Computed values

## Hg4SnSe2Te3 (space group R3m)
PET-OMAD-S (machine-learned potential) results
mean atomic volume: 26 Å3/atom

## tetragonal Na₂TiFCl₄ (space group P4/mmm)
PBEsol results
mean atomic volume: 22 Å3/atom